Calculated properties

- the gas-phase dissociative ionization e⁻ + N2H → NH + N⁺ + 2 e⁻, parent molecule: diazenyl radical: CCSD(T)//ωB97X-D3(BJ) (remark: not checked against measurements; the neutral has a lower form) thermochemical threshold energy at 0 K 20.34 eV
- freestanding rutile-type TiO2 (P42/mnm) nanosheet with (110) faces and a thickness of 4 cation layers, at -2% biaxial strain, bare: r2SCAN+rVV10 (remark: not checked against measurements) in-plane stress along the cell's 2.89 Å edge (of the equally strained bulk crystal, positive if tensile) -13.78 GPa, in-plane stress perpendicular to the cell's 2.89 Å edge (of the equally strained bulk crystal, positive if tensile) -14.42 GPa, in-plane shear stress magnitude along the cell's 2.89 Å edge (of the equally strained bulk crystal) 0.05 GPa, surface stress along the cell's 2.89 Å edge (positive if tensile) 2.67 N/m, surface stress perpendicular to the cell's 2.89 Å edge (positive if tensile) 4.54 N/m, magnitude of the shear surface stress along the cell's 2.89 Å edge 0.01 N/m
- (2,4-dimethylpentadienyl)(ethylcyclopentadienyl)ruthenium adsorbed on Mo(110), with half a layer of O in threefold hollows (2×1), coverage 0.89 per nm², intact: r2SCAN+rVV10 (remark: not checked against measurements) adsorption energy (negative if bound) -1.28 eV
- corundum-type gallium oxide, V_O, neutral, 1e20 defects/cm³, 300 K, relaxation-time approximation: r2SCAN + T-matrix and Boltzmann transport (remark: this method missed its lab check; may not be converged in the phonon mesh; the change in the bonds probably reaches beyond the atoms calculated; a lower structure may have been missed; this charge state may not be the stable one) phonon frequency (below which 50% of the heat is carried) 2.6 THz, phonon mean free path (below which 50% of the heat is carried) 50 nm
- amorphous InGaZnO4 quenched at 3 K/ps, O atom (bonded to 1 In, 1 Ga and 2 Zn at 1.86 to 2.22 Å), defect-free, quenched sample 5: LAK on r2SCAN geometries (remark: such values missed their lab check; a learned potential made the glass) quadrupole coupling C_Q of ¹⁷O 1.80 MHz
- gas-phase ion-pair formation e⁻ + YH(vinyl)2 → Y(vinyl)2⁺ + H⁻ + e⁻: ωB97M-V//ωB97X-D3(BJ) (remark: not checked against measurements) thermochemical threshold energy at 0 K 7.70 eV
- F on O's site in a stack of amorphous Ta2O5 between TiN(001) electrodes with 5.2 more O per nm², 2.0 Å from the electrode's outer plane at interface 1, at a site bonded to 1 Ta + 1 Ti, 8.6×10¹³ per cm²: GGA-PBEsol (remark: one site in one model; only its sign was checked against measurements) shift of the electron barrier (positive if the effective work function rises) -0.05 eV
- the gas-phase abstraction MoOCl4 + SiH3 → MoOCl3 + SiH3Cl: r2SCAN-D4//ωB97X-D3(BJ) (remark: the same calculation in ωB97M-V missed its lab check on transition metals' reaction enthalpies) reaction enthalpy at 298 K -211.9 kJ/mol
- H_i in the interfacial region of SiO2 on Si(110), 0.0 Å into the Si from interface 2, bonded to 1 O at charge +1, bonded to 1 Si at charge -1: HISS (remark: one site in one model; its depth differs with its charge; the same calculation in HSE06 missed its lab check) transition level above valence band of Si (+1/-1) 1.09 eV
- the reaction Ru(C2H5)F4* → RuF4* + C2H5* on Ru(0001): r2SCAN+rVV10//rev-vdW-DF2 (remark: the same calculation in rev-vdW-DF2 missed its lab check; the saddle has no imaginary mode on a rigid slab; further bonds break past the saddle) activation barrier from the adsorbed reactant 0.37 eV
- α-quartz silica, germanium–vacancy complex (GeSi–VO), charge -1, spin 1/2, about C1 symmetry, nucleus: O with 1 Si at 1.58 Å and 1 Ge at 1.84 Å, 1.84 Å from the atom with the most spin: DD-PBE0 on HSE06 geometries (remark: a lower, rearranged state exists) isotropic ¹⁷O hyperfine coupling a -26.0 MHz, axial ¹⁷O hyperfine coupling b (A∥ = a + 2b) -3.95 MHz, quadrupole coupling eQVzz/h of ¹⁷O -5.56 MHz, net spin on the atom (in its Voronoi cell) 0.023 electrons
- reaction GaS(g) + e⁻ → Ga⁺(g) + S⁻(g) + e⁻: B2GP-PLYP-D3(BJ)//ωB97X-D3(BJ) (remark: not checked against measurements) thermochemical threshold energy at 0 K 7.51 eV
- Zn (space group P63/mmc), (10-10) surface, 15.8 Å slab, relaxed in the 1×1 cell, cut between atomic planes 1.51 Å apart: r²SCAN (remark: may depend on the slab's thickness) work function 4.29 eV [lab value: Zn (hcp, P63/mmc): work function 4.24 eV (polycrystal)]
- C (space group Fd-3m), interstitial Ag: DD-RSH-CAM distance from the Ag atom to its nearest neighbour, C (charge +1) 1.76 Å, distance from the Ag atom to its nearest neighbour, C (charge 0) 1.81 Å, distance from the Ag atom to its nearest neighbour, C (charge -1) 1.80 Å
- N on O's site in amorphous In-Zn oxide (In:Zn = 1:2), at an O site originally bonded to Zn at 1.86 Å, Zn at 1.90 Å, Zn at 1.90 Å: HSE06 (relaxed in HSE06) (remark: a learned potential made the glass; not checked against measurements, and a related check on crystals missed; one site in one model) transition level below conduction band (+1/0) 0.50 eV, transition level below conduction band (0/-1) 0.36 eV, transition level above valence band (+1/-1) 1.83 eV, transition level above valence band (+1/0) 1.76 eV, transition level above valence band (0/-1) 1.90 eV
- gaseous FeCp, name: (cyclopentadienyl)iron: PBE0-D3(BJ)//ωB97X-D3(BJ) (remark: not checked against measurements; a ground state's spin is unsure) vertical electron affinity 0.55 eV, adiabatic electron affinity 0.64 eV
- InP (space group F-43m) doped with 6.1×10²⁰ cm⁻³ C occupying 3.12% of the P sublattice, periodic array of neutral dopants, at the undoped r2SCAN+rVV10 lattice, no spin-orbit coupling: TASK on r2SCAN geometries (remark: the same calculation in HSE06 missed its lab check) theoretical change in the band gap on doping (between the host-like band edges) -0.158 eV
- gas-phase negative ion formation via e⁻ + CFCl → CF⁻ + Cl: B2GP-PLYP-D3(BJ)//ωB97X-D3(BJ) (remark: not checked against measurements) thermochemical threshold energy at 0 K 2.83 eV
- aqueous cleavage of the Si-O bond of Si(OCH3)2(CH=CH2)-OCH3 by OH⁻, 3 further explicit waters, etchant at 1 mol/L, associative path: ωB97M-V/C-PCM//B3LYP-D4 (remark: this method missed its lab check) Gibbs energy barrier at 25 °C (largest rise from the reactants or any minimum reached first) 74.2 kJ/mol, log10 of the Eyring rate per bond in s⁻¹ (25 °C, 1 mol/L of etchant) -0.2
- single gas-phase pair of neutral Ni and Sb atoms, lowest electronic state found, head-on collision, by centre-of-mass energy: scalar-relativistic CCSD(T) (remark: not checked against measurements) distance of closest approach (at 1 eV) 1.850 Å, distance of closest approach (at 3 eV) 1.745 Å, distance of closest approach (at 10 eV) 1.568 Å, distance of closest approach (at 30 eV) 1.352 Å, distance of closest approach (at 100 eV) 1.098 Å, distance of closest approach (at 300 eV) 0.865 Å
- elementary step *Al(CH3CH(CH2)CH3)2Cl → *Al(CH3CH(CH2)CH3)Cl + *CH3CH(CH2)CH3 over the Al–Ir-terminated IrAl (110) facet: optB88-vdW//rev-vdW-DF2 (remark: the same calculation in rev-vdW-DF2 missed its lab check; an adsorbate has partly split) activation barrier from the adsorbed reactant 0.58 eV
- rutile tin dioxide, arsenic on the tin site (AsSn): DD-RSH-CAM + a hydrogenic model with r2SCAN's band mass (remark: the host's gap may be too wide; this method missed its lab check) transition level above valence band (+1/0) 4.12 eV, transition level below conduction band (+1/0) 0.03 eV
- an extra Ru atom in borosilicate glass with four B to 15 Si, charge +3, mean over cells' lowest sites: r²SCAN (remark: this method missed its lab check; the glass is a bond-switching model) distance from Ru to its nearest atom 2.05 Å
- gas-phase dissociative attachment (e + AlCl2(NH3) → NH3 + AlCl2⁻): PBE0-D3(BJ)//ωB97X-D3(BJ) (remark: not checked against measurements) thermochemical threshold energy at 0 K -1.03 eV